Compound & Space group & System & Functional & Remark & Result \\
\hline
cubic Ir & Fm$\bar{3}$m & freestanding 1.11 nm thick membrane with (111) surface orientation, made, 5-atomic-layer slab, ordered H adsorption on the top side at a coverage of 7.8 × 10¹⁴ atoms/cm² & RPBE on rescaled r²SCAN geometries & - & Fermi-level DOS normalized per conductor atom 1.09 states/(eV atom) \\
cubic AlRh & Pm$\bar{3}$m & freestanding [111]-oriented nanowire, 0.96 nm in diameter,, 28-atom Al$_{14}$Rh$_{14}$ repeat unit & r2SCAN & - & DOS at E$_{F}$ 0.670 states/(eV atom) \\
tetragonal Al$_{2}$Cu & I4/mcm & randomly distributed C interstitials, defect-to-lattice-site ratio 6.2:100 & LDA on PBEsol geometries & - & DOS at E$_{F}$ 0.29 states/(eV atom) \\
cubic NTi & Fm$\bar{3}$m & random distribution of Si on the Ti sublattice, c = 5.8/100 per lattice site, or 12% relative to Ti sites only & PBEsol & - & DOS at E$_{F}$ 0.39 states/(eV atom) \\
cubic NZr & Fm$\bar{3}$m & freestanding 0.4 nm thick membrane with (111) surface orientation, made, 3-layer slab, Zr-terminated on both sides & PBEsol on rescaled r²SCAN geometries & - & DOS at E$_{F}$ 0.979 states/(eV atom) \\
orthorhombic Si$_{2}$Ti & Fddd & freestanding 0.64 nm thick membrane with (001) surface orientation, made, thickness of 3 atomic layers, top surface covered by an ordered layer of adsorbed fluorine at 5.1 atoms nm⁻², lattice parameters ordered a < b < c & r2SCAN & magnetic here, unlike the bulk, perhaps spuriously; functionals differ widely on its moments & Fermi-level DOS normalized per conductor atom 0.476 states/(eV atom) \\
hexagonal MoP & P$\bar{6}$m2 & freestanding [10$\bar{1}$0]-oriented nanowire, 0.81 nm in diameter,, 20-atom Mo$_{10}$P$_{10}$ repeat unit & PBEsol + non-self-consistent spin-orbit coupling on rescaled r²SCAN geometries & partly reconstructed from the ideal cut & smearing-broadened DOS(E$_{F}$) for an in-gap Fermi level 0.341 states/(eV atom) \\
Co & P63/mmc & free-standing 0.87 nm diameter [2-1-10] nanowire, 14 atoms per repeat & PBEsol & - & DOS at E$_{F}$ 1.12 states/(eV atom) \\
Mo$_{54}$Si$_{36}$O$_{10}$ in amorphous form & - & quenched from the melt & r²SCAN on PBEsol geometries & a learned potential made the glass & DOS at E$_{F}$ 0.53 states/(eV atom) \\
cubic Mo & Im$\bar{3}$m & freestanding [111]-oriented nanowire, 0.94 nm in diameter,, 12 atoms per unit cell & PBEsol on rescaled r²SCAN geometries & functionals differ widely on its moments & DOS at E$_{F}$ 1.24 states/(eV atom) \\
tetragonal PTa & I4$_{1}$md & freestanding 1.16 nm thick membrane with (100) surface orientation, made, 7 monolayers & RPBE on rescaled r²SCAN geometries & - & DOS at E$_{F}$ 0.283 states/(eV atom) \\
Cu$_{65}$O$_{35}$ in amorphous form & - & quenched from the melt & LDA on PBEsol geometries & a learned potential made the glass & DOS at E$_{F}$ 0.57 states/(eV atom) \\
Al$_{8}$Mo$_{3}$ in amorphous form & - & quenched from the melt & PBEsol & a learned potential made the glass & DOS at E$_{F}$ 0.45 states/(eV atom); energy above the C2/m crystal 0.273 eV/atom \\
trigonal Al$_{3}$Ni$_{2}$ & P$\bar{3}$m1 & anti-site disordering, chemical long-range order 0.75 on a scale from 0 for random to 1 for ordered & PBEsol & - & DOS at E$_{F}$ 0.35 states/(eV atom); E − E$_{perfect}$ per atom 0.153 eV per atom \\
Pd2Si & P-62m & free-standing 0.47 nm diameter [2-1-10] nanowire, 8 atoms per repeat, as Pd5Si3 & PBEsol on rescaled r²SCAN geometries & partly reconstructed from the ideal cut; functionals differ widely on its moments; another spin state competes & DOS at E$_{F}$ 0.864 states/(eV atom) \\
cubic CoSi$_{2}$ & Fm$\bar{3}$m & freestanding [100]-oriented nanowire, 0.6 nm in diameter,, 12-atom Co$_{4}$Si$_{8}$ repeat unit & PBEsol on rescaled r²SCAN geometries & partly reconstructed from the ideal cut & DOS at E$_{F}$ 0.588 states/(eV atom) \\
cubic W & Im$\bar{3}$m & freestanding 0.67 nm thick membrane with (110) surface orientation, made, 3-atomic-layer slab, ordered H adsorption on the top side at a coverage of 7 × 10¹⁴ atoms/cm² & PBEsol on rescaled r²SCAN geometries & - & Fermi-level DOS normalized per conductor atom 0.777 states/(eV atom) \\
orthorhombic Ni$_{2}$Si & Pnma & freestanding [001]-oriented nanowire, 0.48 nm in diameter,, 12-atom Ni$_{8}$Si$_{4}$ repeat unit & r2SCAN & magnetic here, unlike the bulk, perhaps spuriously; functionals differ widely on its moments; its moments gain little, and may vanish with more k-points & DOS at E$_{F}$ 0.632 states/(eV atom) \\
cubic CTa & Fm$\bar{3}$m & random distribution of Ti on the Ta sublattice, c = 12.0/100 per lattice site, or 24% relative to Ta sites only & PBEsol & - & DOS at E$_{F}$ 0.28 states/(eV atom) \\
Ru$_{30}$Al$_{45}$O$_{25}$ in amorphous form & - & quenched from the melt & PBEsol & its elements have begun to separate, so it may depend on the cell's size; a learned potential made the glass & DOS at E$_{F}$ 0.43 states/(eV atom) \\
cubic Rh & Fm$\bar{3}$m & freestanding [100]-oriented nanowire, 1.21 nm in diameter,, 32 atoms per unit cell & RPBE on rescaled r²SCAN geometries & functionals differ widely on its moments & DOS at E$_{F}$ 1.51 states/(eV atom) \\
Rh$_{65}$Al$_{35}$ in amorphous form & - & quenched from the melt & r²SCAN on PBEsol geometries & a learned potential made the glass & DOS at E$_{F}$ 0.77 states/(eV atom) \\
CoAl & Pm-3m & free-standing 0.8 nm thick (110) film, 4 atomic layers & PBEsol & - & DOS at E$_{F}$ 0.711 states/(eV atom) \\
hexagonal Ru & P6$_{3}$/mmc & freestanding 0.64 nm thick membrane with (0001) surface orientation, made, 3-atomic-layer slab, ordered F adsorption on the top side at a coverage of 7.9 × 10¹⁴ atoms/cm² & PBEsol on rescaled r²SCAN geometries & - & Fermi-level DOS normalized per conductor atom 0.738 states/(eV atom) \\
cubic Nb & Im$\bar{3}$m & freestanding [111]-oriented nanowire, 0.99 nm in diameter,, 12 atoms per unit cell & RPBE on rescaled r²SCAN geometries & the relaxation wasn't fully converged; functionals differ widely on its moments & DOS at E$_{F}$ 1.67 states/(eV atom) \\
cubic NTa & Fm$\bar{3}$m & random distribution of C on the N sublattice, c = 2.9/100 per lattice site, or 6% relative to N sites only & r²SCAN on PBEsol geometries & the perfect host distorts too & DOS at E$_{F}$ 0.27 states/(eV atom) \\
tetragonal Mo$_{2}$N & I4$_{1}$/amd & random distribution of Si on the Mo sublattice, c = 6.2/100 per lattice site, or 9% relative to Mo sites only & PBEsol & the perfect host distorts too; even the perfect host changes shape in PBEsol, so it may not keep this structure; a cell changed shape, which a film might not allow & DOS at E$_{F}$ 0.53 states/(eV atom) \\
Os & P63/mmc & free-standing 2.38 nm thick (0001) film, 11 atomic layers & PBEsol on rescaled r²SCAN geometries & - & DOS at E$_{F}$ 0.696 states/(eV atom) \\
Ru2Si & Pnma & free-standing 0.45 nm diameter [001] nanowire, 9 atoms per repeat, as Ru6Si3 & RPBE on rescaled r²SCAN geometries & partly reconstructed from the ideal cut & DOS at E$_{F}$ 0.923 states/(eV atom) \\
tetragonal NW$_{2}$ & I4$_{1}$/amd & random distribution of Cl on the N sublattice, c = 3.1/100 per lattice site, or 9% relative to N sites only & PBEsol & a cell changed shape, which a film might not allow & DOS at E$_{F}$ 0.53 states/(eV atom) \\
orthorhombic NiSi & Pnma & freestanding 1.84 nm thick membrane with (010) surface orientation, made, 11-atomic-layer slab, ordered O adsorption on the top side at a coverage of 3.5 × 10¹⁴ atoms/cm² & PBEsol on rescaled r²SCAN geometries & - & Fermi-level DOS normalized per conductor atom 0.326 states/(eV atom) \\
tetragonal MoSi$_{2}$ & I4/mmm & freestanding 2.96 nm thick membrane with (101) surface orientation, made, 30 atomic planes, both surfaces ending in Si 0.99 Å above the adjacent Mo plane as cut & RPBE on rescaled r²SCAN geometries & - & DOS at E$_{F}$ 0.243 states/(eV atom) \\